crystal & space group & method & result \\
\hline
orthorhombic CaZrO3(010)/tetragonal BaTiO3(100) & - & r²SCAN+rVV10 with HSE06 band edges & valence band discontinuity ΔE_v (positive if higher in the film) -0.530 eV; conduction band discontinuity ΔE_c (positive if higher in the film) 1.82 eV \\
cubic LiCl(100)/triclinic Ca2V2O7(101) & - & r²SCAN+rVV10 with HSE06 band edges & valence band discontinuity ΔE_v (positive if higher in the film) -0.488 eV; conduction band discontinuity ΔE_c (positive if higher in the film) 2.90 eV \\
Ti3GaC & Cmcm & r2SCAN & ρ 5.33 g/cm3; energy above the lowest-energy combination of other phases -41 meV atom⁻¹; cohesive energy of the solid 5.66 eV/atom; DOS at E_F 0.63 per eV per atom \\
orthorhombic GdScO3(001) on tetragonal BaTiO3(110) & - & r²SCAN+rVV10 & work of separation 2.88 J/m^2; minimum interfacial distance 1.96 Å; interface dipole potential 0.222 eV \\
cubic SrTiO3(100)/cubic Ba2MgWO6(100) & - & r²SCAN+rVV10 with HSE06 band edges & valence band discontinuity ΔE_v (positive if higher in the film) 0.505 eV; conduction band discontinuity ΔE_c (positive if higher in the film) -0.449 eV \\
monoclinic Al2O3(100) on orthorhombic SrSnO3(010) & - & r²SCAN+rVV10 & work of separation 2.20 J/m^2; minimum interfacial distance 1.90 Å; interface dipole potential 0.672 eV \\
hexagonal CdS(10-10) on monoclinic Te2O5(100) & - & r²SCAN+rVV10 & work of separation 0.774 J/m^2; minimum interfacial distance 1.67 Å; interface dipole potential -1.54 eV \\
PuBr3-type DyCl3(010) on cubic ZnS(110) & - & r²SCAN+rVV10 & work of separation 0.195 J/m^2; minimum interfacial distance 3.24 Å; interface dipole potential -0.188 eV \\
hexagonal Hf(10-10) on ζ-Fe2N-type W2C(010) & - & r²SCAN+rVV10 & work of separation 5.63 J/m^2; minimum interfacial distance 2.09 Å; work function of the film minus that of the substrate -0.735 eV \\
1L-Bi2Te2Se/1L-GeH & - & HSE06 with r²SCAN's spin-orbit shift & theoretical energy gap of the bottom layer 1.95 eV \\
Ta(110) in contact with corundum-type Al2O3(11−20) & - & r²SCAN+rVV10 with HSE06 band edges & n-SBH 2.93 eV \\
Fddd TiSi2(010) on Pm-3m BaSnO3(100) & - & r²SCAN+rVV10 & minimum interfacial distance 1.66 Å; interface dipole potential 0.626 eV \\